Computed values

Crystal; Symmetry; Method; Minimum optical phonon frequency ω_min at the Γ point (imaginary modes negative) [cm⁻¹]
Hf8In; I4/mmm; MACE-MPA-0 (machine-learned potential); 65.60